Simulation summary

Formula & Space group & Theory & Bulk modulus [GPa] \\
\hline
BeZnCdTe3 & Cc & GGA-PBEsol & 50 \\
Ag2P2O7 & C2/m & GGA-PBEsol & 74 \\
SrNiSeO$_{6}$ & P312, No. 149 & HSE & 124 \\
Sn$_{2}$As$_{2}$Te$_{5}$ & P$\bar{3}$m1, No. 164 & rVV10 & 40 \\
NbNi$_{6}$Al & P$\bar{6}$m2, No. 187 & SevenNet-l3i5 (machine-learned potential) & 220 \\
Ba$_{2}$CdCaSe$_{4}$ & P2/m, No. 10 & GGA-PBEsol & 48 \\
Y$_{3}$ScAl$_{4}$Ge$_{4}$ & Cm, No. 8 & GGA-PBEsol & 89 \\
Y$_{2}$Ag$_{5}$PtP$_{2}$ & Fmm2, No. 42 & PET-MAD-S 1.6 (machine-learned potential) & 81 \\
HfNb$_{2}$Al & P4/mmm, No. 123 & GGA-PBEsol & 141 \\
BePbZn$_{2}$S$_{4}$ & I$\bar{4}$2m, No. 121 & B3LYP+SOC & 59 \\
Ga$_{7}$P$_{2}$As$_{3}$Sb$_{2}$ & R3m, No. 160 & PET-OMAD-S+D3(BJ) (machine-learned potential) & 68 \\
TaIrPtNi & I-4m2 & GGA-PBEsol & 295 \\
WMo$_{2}$STe$_{2}$Se$_{3}$ & Cm, No. 8 & rVV10 & 46 \\
BeHg2STe2 & P63mc & GGA-PBEsol & 50 \\
Fr2Ag2TiTe4 & C222 & GGA-PBEsol & 22 \\
Ga3BP4 & Pmm2 & PET-OMAD-S (machine-learned potential) & 93 \\